First-principles data

Calculations on the (1 0 0) surface of potassium aluminum tetrafluoride (KAlF<sub>4</sub>) (I-4m2, No. 119) (14.6 Å film) with LDA yield an electron affinity χ of 3.34 eV. Calculations on a (11-20)-oriented surface of Cd3SSeTe (P3m1) (film 6.5 angstroms in thickness) with PBEsol yield an electron affinity χ of 4.04 eV.